DFT results

Q: What does HSE06 give for a (1 1 0)-oriented surface of tetragonal Fe1 Pt1 Ti2 (P4/mmm) (6.0 Å film) (remark: doubtful: it includes the strain energy of another functional's geometry)?
A: The surface formation energy is 2.37 J/m2.

Task: estimate the r2SCAN result for the (010) surface of Au3Sb2 (Pbam) (12.6 Å film).
Answer: surface formation energy 0.45 J/m2

Q: What does r2SCAN give for a (0 1 0)-oriented surface of orthorhombic Cs1 F3 Sn1 (Pnma) (9.0 Å film) (remark: doubtful: it includes the strain energy of another functional's geometry)?
A: The surface formation energy is 0.16 J/m2.

Q: What does AM05 give for a (1 0 0)-oriented surface of tetragonal Cs1 H4 K1 Pd1 (I4̄m2) (6.1 Å film) (remark: doubtful: it includes the strain energy of another functional's geometry)?
A: The surface formation energy is 0.13 J/m2.

Task: estimate the r2SCAN result for a (101̄0)-oriented surface of hexagonal Os2 U1 (P6₃/mmc) (9.3 Å film).
Answer: surface formation energy 2.66 J/m2

Q: What does PET-OMAD-S (machine-learned potential) give for a (101̄0)-oriented surface of hexagonal Al3 Ca3 Ge2 Pd1 (P6̄2m) (18.0 Å film)?
A: The surface formation energy is 1.02 J/m2.

Task: estimate the PBEsol result for a (112̄0)-oriented surface of rhombohedral Cd1 Mg2 Te4 Zn1 (R3m) (11.2 Å film).
Answer: surface formation energy 0.31 J/m2

Q: What does r2SCAN give for a (0 1 0)-oriented surface of monoclinic C4 Ru1 Sr3 (C2/m) (3.7 Å film)?
A: The surface formation energy is 0.85 J/m2.

Task: estimate the HSE06 result for a (112̄0)-oriented surface of rhombohedral Cd4 Mg1 S5 (R3m) (8.2 Å film).
Answer: surface formation energy 0.43 J/m2

Task: estimate the EAM (force field) result for a (112̄0)-oriented surface of rhombohedral Co1 Cu1 Pt2 (R3m) (8.0 Å film).
Answer: surface formation energy 2.37 J/m2

Q: What does HISS give for a (112̄0)-oriented surface of trigonal Na2 S3 Se1 Ta2 (P3m1) (6.8 Å film) (remark: doubtful: it includes the strain energy of another functional's geometry)?
A: The surface formation energy is 1.27 J/m2.

Task: estimate the HSE06 result for a (1 1 0)-oriented surface of tetragonal Ca1 La2 Zn1 (P4mm) (7.7 Å film) (remark: doubtful: it includes the strain energy of another functional's geometry).
Answer: surface formation energy 0.65 J/m2

Task: estimate the r²SCAN+D3(BJ)-ATM result for a (112̄0)-oriented surface of rhombohedral Al2 As5 B1 In2 (R3m) (6.0 Å film) (remark: doubtful: it includes the strain energy of another functional's geometry).
Answer: surface formation energy 0.60 J/m2

Task: estimate the MS-B86bl result for a (1 0 0)-oriented surface of tetragonal Ag3 Ga1 Sr1 (I4mm) (9.4 Å film) (remark: doubtful: it includes the strain energy of another functional's geometry).
Answer: surface formation energy 0.70 J/m2

Task: estimate the r²SCAN+rVV10 result for a (1 1 0)-oriented surface of cubic Fe1 W3 (Fm3̄m) (8.7 Å film) (remark: doubtful: it includes the strain energy of another functional's geometry).
Answer: surface formation energy 3.50 J/m2

Task: estimate the MS-PBEl result for a (1 0 1)-oriented surface of tetragonal Ag1 Pt4 Zn5 (P4/mmm) (8.4 Å film) (remark: doubtful: it includes the strain energy of another functional's geometry).
Answer: surface formation energy 1.65 J/m2

Q: What does PBEsol give for a (1 1 0)-oriented surface of tetragonal Ir1 Mg1 Sc2 (P4/mmm) (13.2 Å film)?
A: The surface formation energy is 1.18 J/m2.

Q: What does MACE-MPA-0 (machine-learned potential) give for the (100) surface of MgRu2Sn2 (P4/mbm) (3.7 Å film)?
A: The surface formation energy is 1.34 J/m2.

Q: What does r²SCAN+SOC give for a (1 1 0)-oriented surface of monoclinic Ba3 Cu1 In1 (C2/m) (8.4 Å film) (remark: doubtful: it includes the strain energy of another functional's geometry)?
A: The surface formation energy is 0.35 J/m2.

Task: estimate the HSE06 result for a (1 0 0)-oriented surface of tetragonal C3 Si2 W1 (I4̄m2) (7.8 Å film) (remark: doubtful: it includes the strain energy of another functional's geometry).
Answer: surface formation energy 1.66 J/m2

Task: estimate the PET-MAD-S 1.6 (machine-learned potential) result for a (1 0 0)-oriented surface of tetragonal Ca1 Cr2 O8 Sr1 (I4̄m2) (3.7 Å film).
Answer: surface formation energy 0.40 J/m2

Task: estimate the PBEsol result for the (10-10) surface of CaNi2 (P63/mmc) (8.6 Å film).
Answer: surface formation energy 1.17 J/m2

Task: estimate the r2SCAN result for a (1 1 0)-oriented surface of tetragonal Cr1 V4 W3 (P4/mmm) (4.3 Å film).
Answer: surface formation energy 3.16 J/m2

Q: What does r2SCAN give for the (11-20) surface of Hf2N2Se (P63/mmc) (5.4 Å film)?
A: The surface formation energy is 1.40 J/m2.